Calculated properties

[LDA] FePd₂Pt (space group Fmmm, #69) (remark: doubtful: it includes the strain energy of another functional's geometry): energy of mixing from FePd3 and FePt3 in the Pmmm structure = -28.75 meV/atom